Simulation summary

## clean m-HfO₂(001), surface Hf atom (bonded to 4 O, and to O of the adsorbate; 0.8 Å below the adsorbate-free surface's top heavy atom) beside intact adsorbed acetic acid, adsorbed at an areal density of 0.95/nm²
r2SCAN on r2SCAN+rVV10 geometries results
remark: the surface is metastable, as it has a lower form; at best metastable, as a reacted form is lower; a bond of the surface opens
Bader charge of Hf (ground state): 2.56 e
Bader charge of Hf (with the core hole, counting its charge): 2.71 e